First-principles data

With DFT (r2SCAN), we obtain for BaSi2B2O8 (P-3) a formation energy per atom of -2.99 eV atom⁻¹.